DFT results

According to PET-OMat-S (machine-learned potential), Ba6Au3SbAs2 in Immm has a heat of formation of -0.9 eV/atom.